Calculated properties

Q: What does RPBE ΔSCF on r2SCAN+rVV10 geometries give for a surface Mo atom (bonded to 10 Mo, and to F of the adsorbate; 1.1 Å below the adsorbate-free surface's top heavy atom) beside reacted MoF6 (split into F4Mo (on Mo and O) and 2 × F (on Mo)) on Mo(110) with half a monolayer of O adsorbed at three-fold hollows in a (2×1) pattern (θ = 0.89 nm⁻²) (remark: its lab check passed, but had no case like this; other products may be lower)?
A: The Fermi-referenced Mo 3d5/2 XPS binding energy calibrated to a single measured peak is 228.04 eV and the Mo 3d5/2 binding energy shift relative to the substrate peak is 0.14 eV.